DFT results

SnSrZr2O6 (Amm2) by DFT (PBE) (remark: doubtful) => electron effective mass m* 0.78 mₑ
TaSbO5 (I4mm) by DFT (PBE) => electron effective mass m* 0.84 mₑ